r2SCAN+U predicts that Fe₅Cr(PO₄)₆ in R3 has a hull distance of 38 meV per atom and a ρ of 3.52 g/cm3.
r2SCAN gives W₂FeB₂ in P4/mbm an electric field gradient Vzz at W of -2.04 ×10²¹ V/m², an EFG asymmetry (W) of 0.36, an electric field gradient Vzz at Fe of -1.10 ×10²¹ V/m², an EFG asymmetry (Fe) of 0.00, an electric field gradient Vzz at B of -0.36 ×10²¹ V/m² and an EFG asymmetry (B) of 0.00.
r2SCAN predicts that TiNb2Ru5B2 in P4/mbm has an incompressibility of 279 GPa.
r2SCAN predicts that CoMnGaSe₄ in P4₁22 has a magnetic moment of 0.71 Bohr magnetons per atom.
r2SCAN+rVV10 predicts that PaHSeCl in R3m has an average Bader volume of Pa of 19.0 Å3, an average Bader volume of H of 6.4 Å3, an average Bader volume of Se of 32.4 Å3 and an average Bader volume of Cl of 28.0 Å3.
r2SCAN gives La₄MgRh in F4̄3m a shear elastic modulus of 17.0 GPa, a Young modulus of 45.0 GPa, a Poisson's coefficient ν of 0.33, a ρ of 6.07 g/cm3, a bulk modulus (K) of 43.2 GPa and a universal elastic anisotropy (AU) of 0.18.
r2SCAN shifted to the HSE06 gap gives CuCrHfSe₄ in Imma a real part of the refractive index for E ∥ a at 589 nm of 3.74, a refractive index at 589 nm for light polarized along b of 3.46 and a refractive index n in the crystallographic c direction at λ = 589 nm of 3.87.
r2SCAN+rVV10 predicts that BaLaNiTe₃ in Cmcm has a me* of 1.60 m₀.
r2SCAN gives EuLu₂O₄ in Pnma a number of 5d electrons per europium atom in filled states of 0.9, a Eu 5d-band center vs. VBM (occupied states) of -5.59 eV, a number of 4f electrons per europium atom in filled states of 6.9, a Eu 4f-band center vs. VBM (occupied states) of -0.17 eV, a number of 5d electrons per lutetium atom in filled states of 1.2 and a Lu 5d-band center vs. VBM (occupied states) of -5.95 eV.
r2SCAN predicts that Y₂IrSi in Amm2 has a DOS(EF) (with SOC) of 0.58 per eV per atom and a cohesive energy per atom with spin-orbit coupling (SOC) of 5.73 eV atom⁻¹.
r2SCAN gives MgZrZn₂ in P4/mmm a λ_dip (reflectance) of 420 nm and a reflectance at the dip minimum of 38 %.
r2SCAN + SOC predicts that C₆H₈N₂O₂ in P1̄ has a VB spin splitting of 0.00 meV, a valence-band spin-splitting strength αv of 0.00 eV Å, a spin splitting of the conduction band of 0.00 meV and a coefficient α of the linear-in-k spin splitting in the conduction band of 0.00 eV Å.
r2SCAN+rVV10 gives Rb₄HgAs₂ in R3̄m a C11 of 26.5 GPa, a C12 of 10.5 GPa, a C13 of 7.9 GPa, a C33 of 37.0 GPa, a C44 of 4.2 GPa and a C14 of -0.8 GPa.
r2SCAN+rVV10 predicts that C13H13N3O2 in P21 has a ∂Eg/∂p of -183 meV/GPa, a calculated volume deformation potential of the band gap aV of 2.18 eV, a calculated V(∂Eg^dir/∂V) of 2.19 eV and a bulk modulus (K) of 11.9 GPa.
r2SCAN+rVV10 shifted to the HSE06 gap gives Cs₂LiVS₄ in Fddd a real part of the refractive index for E ∥ a at 589 nm of 2.39, a refractive index at 589 nm for light polarized along b of 2.30 and a refractive index n in the crystallographic c direction at λ = 589 nm of 2.26.
r2SCAN predicts that KNaEuNbO₅ in P4/nmm has a ∂Eg/∂p of 12.5 meV/GPa, a calculated volume deformation potential of the band gap aV of -1.02 eV, a calculated V(∂Eg^dir/∂V) of -0.86 eV, a volume dependence of the magnetic moment, ∂ln m/∂ln V of 0.08 and a bulk modulus (K) of 81.2 GPa.